Simulation summary

| Crystal | Space group | Functional | Result |
|---|---|---|---|
| Mg$_2$Sr$_3$ | R$\bar{3}$c, #167 | DFT (r2SCAN) | mean Bader charge on strontium atoms 0.98 e; mean Bader charge on magnesium atoms -1.48 e |
| SrLaGa | Cmcm | DFT (r2SCAN) | log-log slope of magnetic moment versus volume 0.73; hydrostatic bulk modulus 22.8 GPa |
| C$_6$H$_{26}$As$_2$Mn$_3$N$_8$S$_6$ | P$\bar{1}$, #2 | r²SCAN+rVV10 | calculated minimum direct band gap 1.84 eV |
| GaLaSn$_2$ | P4/mmm, #123 | DFT (r2SCAN) | Re ε$_r$ at 633 nm wavelength -19; absorptive part ε$_2$ of the complex permittivity for 633 nm light 23 |
| Ag$_2$AlGeSe$_4$ | I$\bar{4}$, #82 | r²SCAN+rVV10 | plasma energy ħω_p 1.34 eV; square root of the mean-square Fermi velocity 2.24 ×10⁵ m/s; ρ·λ 68.6 ×10⁻¹⁶ Ω m²; plasma frequency along the direction where it is lowest 1.02 eV; Drude plasma energy (maximum over directions) 1.47 eV; ρλ product along the best axis 58.0 ×10⁻¹⁶ Ω m² |
| K$_2$N$_4$PTa | I$\bar{4}$, #82 | DFT (r2SCAN) | principal EFG component V$_{zz}$ at the N site 2.55 ×10²¹ V/m²; N quadrupolar asymmetry parameter η$_Q$ 0.27; absolute value of eQV_zz/h at the nitrogen nucleus 1.26 MHz; highest zero-field quadrupole resonance frequency of the N nuclei 1.03 MHz |
| Cr$_2$MnV$_8$ | C2/m, #12 | DFT (r2SCAN) | mean Bader charge on vanadium atoms 0.27 e; mean Bader charge on chromium atoms -0.61 e; mean Bader charge on manganese atoms -0.95 e |
| BaHoLiTe$_3$ | Cmcm, #63 | r²SCAN+rVV10 | ΔE(VB1–VB2) 0.01 eV |